First-principles data

## CH₂CHCHCH₂O* dissociation to CH₂CHCHCH₂* + O* at the (101̄5) surface of ruthenium
harmonic transition-state theory on rev-vdW-DF2 results
remark: this method missed its lab check on barriers
200 °C forward rate constant, log10(k/s⁻¹): 5.1
300 °C forward rate constant, log10(k/s⁻¹): 6.6
400 °C forward rate constant, log10(k/s⁻¹): 7.7
log10 of the reverse rate constant in s⁻¹ at 300 °C, per site at unit coverages: -4.8

## reaction Ta(N(CH3)2)3(NH)* → Ta(N(CH3)2)3N* + H* on N-terminated ε-TaN(10-11)
harmonic transition-state theory on RPBE//rev-vdW-DF2 results
200 °C forward rate constant, log10(k/s⁻¹): -0.3
300 °C forward rate constant, log10(k/s⁻¹): 2.0
400 °C forward rate constant, log10(k/s⁻¹): 3.6
log10 of the reverse rate constant in s⁻¹ at 300 °C, per site at unit coverages: -7.2

## SiCl₂F₂* -> SiClF₂* + Cl* on δ-Ni₂Si(100) with Ni termination, in the b < a < c setting
harmonic transition-state theory on optB88-vdW//rev-vdW-DF2 results
remark: the same calculation in rev-vdW-DF2 missed its lab check on barriers
200 °C forward rate constant, log10(k/s⁻¹): 9.3
300 °C forward rate constant, log10(k/s⁻¹): 9.8
400 °C forward rate constant, log10(k/s⁻¹): 10.2
log10 of the reverse rate constant in s⁻¹ at 300 °C, per site at unit coverages: 0.1
log10 of the reactive uptake coefficient per gas-surface collision at T = 300 °C: -0.6

## CHOH* dissociation to COH* + H* at the (321) surface of molybdenum
harmonic transition-state theory on RPBE//rev-vdW-DF2 results
200 °C forward rate constant, log10(k/s⁻¹): 10.4
300 °C forward rate constant, log10(k/s⁻¹): 10.9
400 °C forward rate constant, log10(k/s⁻¹): 11.3
log10 of the reverse rate constant in s⁻¹ at 300 °C, per site at unit coverages: 3.3

## splitting of COOH* into CO* and OH* on the TaSi₂(101̄2) surface with silicon as the outermost layer
harmonic transition-state theory on RPBE//rev-vdW-DF2 results
remark: the surface itself rearranges
200 °C forward rate constant, log10(k/s⁻¹): 2.4
300 °C forward rate constant, log10(k/s⁻¹): 4.2
400 °C forward rate constant, log10(k/s⁻¹): 5.5
log10 of the reverse rate constant in s⁻¹ at 300 °C, per site at unit coverages: -6.0

## the reaction WBr* + H* → W* + HBr* on W(110)
harmonic transition-state theory on r2SCAN+rVV10//rev-vdW-DF2 results
remark: the same calculation in rev-vdW-DF2 missed its lab check on barriers; a lower minimum lies just before the saddle
log10(kf/s⁻¹) at 200 °C, per site at unit coverages: -16.7
log10(kf/s⁻¹) at 300 °C, per site at unit coverages: -11.4
log10(kf/s⁻¹) at 400 °C, per site at unit coverages: -7.6

## the reaction CH3OH* → CH3O* + H* on Ir(111)
harmonic transition-state theory on RPBE//rev-vdW-DF2 results
200 °C forward rate constant, log10(k/s⁻¹): 5.7
300 °C forward rate constant, log10(k/s⁻¹): 6.9
400 °C forward rate constant, log10(k/s⁻¹): 7.7
log10 of the reverse rate constant in s⁻¹ at 300 °C, per site at unit coverages: 9.3
log10 of the reactive uptake coefficient per gas-surface collision at T = 300 °C: -9.6

## SiCl₃* → SiCl₂* + Cl* on the Si-terminated C54-TiSi₂(111) surface
harmonic transition-state theory on RPBE//rev-vdW-DF2 results
200 °C forward rate constant, log10(k/s⁻¹): 11.5
300 °C forward rate constant, log10(k/s⁻¹): 11.7
400 °C forward rate constant, log10(k/s⁻¹): 11.9
log10 of the reverse rate constant in s⁻¹ at 300 °C, per site at unit coverages: 12.1

## dissociation step *Co(CO)₃(NO) → *Co(CO)₃ + *NO on the (110) facet of CoAl terminated by both Al and Co
harmonic transition-state theory on rev-vdW-DF2 results
remark: this method missed its lab check on barriers; the program warned about an electronic state; no saddle was found on the path
200 °C forward rate constant, log10(k/s⁻¹): 11.9
300 °C forward rate constant, log10(k/s⁻¹): 12.2
400 °C forward rate constant, log10(k/s⁻¹): 12.4
log10 of the reverse rate constant in s⁻¹ at 300 °C, per site at unit coverages: 4.6
log10 of the reactive uptake coefficient per gas-surface collision at T = 300 °C: 0.0

## H₂* → 2 H* on Cl-precovered Rh(111) (7.0 Cl/nm²), in-plane cell area 1.01 nm²
harmonic transition-state theory on optB88-vdW//rev-vdW-DF2 results
remark: the same calculation in rev-vdW-DF2 missed its lab check on clean surfaces' barriers
200 °C forward rate constant, log10(k/s⁻¹): 7.7
300 °C forward rate constant, log10(k/s⁻¹): 8.1
400 °C forward rate constant, log10(k/s⁻¹): 8.4
log10 of the reverse rate constant in s⁻¹ at 300 °C, per site at unit coverages: 8.8
log10 of the reactive uptake coefficient at 300 °C, excluding site blocking by the layer: -3.5

## reaction AlH3(N(CH3)3)* → AlH2(N(CH3)3)* + H* on Al-terminated θ-CuAl2(001) precovered with 21.9 Cu per nm², in-plane cell area 1.46 nm²
harmonic transition-state theory on optB88-vdW//rev-vdW-DF2 results
remark: the same calculation in rev-vdW-DF2 missed its lab check on clean surfaces' barriers; the surface itself rearranges; the layer rearranges into a lower form than its reference; an adsorbed state may be short-lived; it may split as it lands; the layer has a lower arrangement that the search missed; the barrier may be far too high, as the path may not begin at the reactant's lowest pose; counts from the reactant's rearranged layer; the top may be too high, as its layer is in a higher form than the reactant's; the layer is metastable; may be too fast, as any rise to the separated fragments isn't counted
200 °C forward rate constant, log10(k/s⁻¹): 5.3
300 °C forward rate constant, log10(k/s⁻¹): 6.7
400 °C forward rate constant, log10(k/s⁻¹): 7.6

## rearrangement of Ti(NH₂)Br₂* into Ti(HBr)(NH)Br* on the N/Ti termination of TiN(100)
harmonic transition-state theory on RPBE//rev-vdW-DF2 results
remark: probably too high; only an estimate, as no saddle converged
200 °C forward rate constant, log10(k/s⁻¹): -11.8
300 °C forward rate constant, log10(k/s⁻¹): -7.1
400 °C forward rate constant, log10(k/s⁻¹): -3.8
lg(k_rev/s⁻¹) at 300 °C: 10.6

## the reaction Nb(CH2)(CH3)2Cl2* → Nb(CH3)2Cl2* + CH2* on Si-terminated NbSi2(10-12)
harmonic transition-state theory on r2SCAN+rVV10//rev-vdW-DF2 results
remark: the same calculation in rev-vdW-DF2 missed its lab check on barriers; a bond is so stretched that an adsorbate may be little more than its pieces; the barrier may be far too high, as the path may not begin at the reactant's lowest pose
200 °C forward rate constant, log10(k/s⁻¹): -1.9
300 °C forward rate constant, log10(k/s⁻¹): 0.7
400 °C forward rate constant, log10(k/s⁻¹): 2.5

## *SiIOCH(CH₂N(CH₃)₂)(CH₃) → *SiOCH(CH₂N(CH₃)₂)(CH₃) + *I on NiSi(111) (Ni/Si-term.)
harmonic transition-state theory on RPBE//rev-vdW-DF2 results
200 °C forward rate constant, log10(k/s⁻¹): 11.8
300 °C forward rate constant, log10(k/s⁻¹): 11.9
400 °C forward rate constant, log10(k/s⁻¹): 12.0
log10 of the reverse rate constant in s⁻¹ at 300 °C, per site at unit coverages: 1.9

## Mo(NH₃)Cl* rearrangement to Mo(HCl)(NH₂)* over Mo/N-terminated β-Mo₂N(001)
harmonic transition-state theory on optB88-vdW//rev-vdW-DF2 results
remark: the same calculation in rev-vdW-DF2 missed its lab check on barriers; only an estimate, as no saddle converged
200 °C forward rate constant, log10(k/s⁻¹): -6.5
300 °C forward rate constant, log10(k/s⁻¹): -3.0
400 °C forward rate constant, log10(k/s⁻¹): -0.5
lg(k_rev/s⁻¹) at 300 °C: 10.3

## CH₃C(N)NCO(a) → CH₃CN(a) + NCO(a) on the copper (111) surface
harmonic transition-state theory on r2SCAN+rVV10//rev-vdW-DF2 results
remark: the same calculation in rev-vdW-DF2 missed its lab check on barriers
200 °C forward rate constant, log10(k/s⁻¹): 8.1
300 °C forward rate constant, log10(k/s⁻¹): 9.0
400 °C forward rate constant, log10(k/s⁻¹): 9.7
log10 of the reverse rate constant in s⁻¹ at 300 °C, per site at unit coverages: 5.1

## the reaction CH3CH2CH3* → CH3CH2CH2* + H* on Al/Ni-terminated NiAl(110)
harmonic transition-state theory on rev-vdW-DF2 results
remark: this method missed its lab check on barriers
200 °C forward rate constant, log10(k/s⁻¹): -1.0
300 °C forward rate constant, log10(k/s⁻¹): 1.2
400 °C forward rate constant, log10(k/s⁻¹): 2.8
log10 of the reverse rate constant in s⁻¹ at 300 °C, per site at unit coverages: 7.3
log10 of the reactive uptake coefficient per gas-surface collision at T = 300 °C: -11.5

## reaction Al(N(CH3)2)2(CH3)* → Al(N(CH3)2)2* + CH3* on Al-terminated Al3Ti(110)
harmonic transition-state theory on RPBE//rev-vdW-DF2 results
200 °C forward rate constant, log10(k/s⁻¹): 6.9
300 °C forward rate constant, log10(k/s⁻¹): 8.1
400 °C forward rate constant, log10(k/s⁻¹): 8.9
log10 of the reverse rate constant in s⁻¹ at 300 °C, per site at unit coverages: 7.3
log10 of the reactive uptake coefficient per gas-surface collision at T = 300 °C: -3.5

## SiHBr* → SiH* + Br* on the Si-terminated Mo₃Si(110) surface
harmonic transition-state theory on rev-vdW-DF2 results
remark: this method missed its lab check on barriers
200 °C forward rate constant, log10(k/s⁻¹): 10.6
300 °C forward rate constant, log10(k/s⁻¹): 11.1
400 °C forward rate constant, log10(k/s⁻¹): 11.4
log10 of the reverse rate constant in s⁻¹ at 300 °C, per site at unit coverages: 10.0

## reaction Mo(cyclo[CCHCHCHCHCH])* → Mo* + cyclo[CCHCHCHCHCH]* on Si-terminated hexagonal MoSi2(10-11)
harmonic transition-state theory on RPBE//rev-vdW-DF2 results
remark: the saddle has no imaginary mode on a rigid slab
200 °C forward rate constant, log10(k/s⁻¹): -0.6
300 °C forward rate constant, log10(k/s⁻¹): 1.9
400 °C forward rate constant, log10(k/s⁻¹): 3.7
log10 of the reverse rate constant in s⁻¹ at 300 °C, per site at unit coverages: 8.9

## AlH(CH₃)₂F* → Al(CH₃)₂F* + H* on the Al-terminated RuAl(100) surface
harmonic transition-state theory on optB88-vdW//rev-vdW-DF2 results
remark: the same calculation in rev-vdW-DF2 missed its lab check on barriers; only an estimate, as no saddle converged
200 °C forward rate constant, log10(k/s⁻¹): 6.2
300 °C forward rate constant, log10(k/s⁻¹): 7.4
400 °C forward rate constant, log10(k/s⁻¹): 8.3
log10 of the reverse rate constant in s⁻¹ at 300 °C, per site at unit coverages: 9.5

## elementary step Al(acac)(N(CH₃)₂)2* → Al(N(CH₃)₂)2* + acac* over Al₃Sc(111) with mixed Al/Sc termination, acac: acetylacetonate
harmonic transition-state theory on RPBE//rev-vdW-DF2 results
remark: DFT didn't follow the whole path; the reactant is unbound in this method, so this means little
200 °C forward rate constant, log10(k/s⁻¹): 6.0
300 °C forward rate constant, log10(k/s⁻¹): 7.3
400 °C forward rate constant, log10(k/s⁻¹): 8.1